Computed values

non-crystalline In–Ga–Zn oxide with [In]:[Ga]:[Zn] = 2:3:1, Ga atom (bonded to 5 O; 3.22 Å from the defect) at interstitial H (charge -1; as a hydroxyl; nearest metals Ga at 2.5 Å, In at 2.7 Å, Ga at 2.9 Å, In at 2.9 Å and Ga at 3.1 Å)
functional: r2SCAN
remark: not checked against measurements; a learned potential made the glass; metals trap two of the electrons, and in HSE06 such forms are almost never as stable as charge +1; without the cell's charged background, about 0.2 eV higher per unit of positive charge; with the core hole its sign may differ
initial-state gallium 1s core-electron binding energy minus its mean value in the film without defects: 0.03 eV
Ga 1s binding energy shift in the initial-state approximation, relative to the same atom without the defect: 0.00 eV

the reaction RhF6* → RhF5* + F* on Rh(111) precovered with 6.0 CH3 per nm², 1.01 nm² cell
functional: harmonic transition-state theory on r²SCAN+rVV10//rev-vdW-DF2
remark: the same calculation in rev-vdW-DF2 missed its lab check on clean surfaces' barriers; the search may have missed a lower arrangement of the layer; any barrier to entering the layer is left out; the slab's lower magnetic state isn't used; may be too fast, as any rise to the separated fragments isn't counted
log10 of the reactive sticking coefficient at 300 °C, neglecting site blocking by the layer: 0.0

the reaction Ru(CH3)Cl(CO)3* + H* → RuCl(CO)3* + CH4* on Al/Ru-terminated RuAl(110)
functional: rev-vdW-DF2
remark: a much lower path may exist
Ru–C distance in the transition state, breaking bond: 2.30 Å
dTS(C-H), forming bond: 1.59 Å
rigid-slab imaginary frequency at the first-order saddle point, given as a positive number: 970 1/cm
net adsorbate charge at the transition state from Bader analysis: -1.93 e
ΔE_ZPE‡ for the forward reaction: -0.03 eV

Cl_O-doped MgZnO₂ (Pmc2_1, 1.56% of O sites, 6.6×10^20 cm^-3), ordered alloy, periodic array of neutral dopants, site beside 2 Mg and 2 Zn, at the undoped r2SCAN lattice, site symmetry m, no spin-orbit coupling
functional: r2SCAN
remark: the same calculation in HSE06 missed its lab check; another form is close in energy, and other methods may prefer it
computed change in the gap between the host-like VBM and CBM on doping: 0.025 eV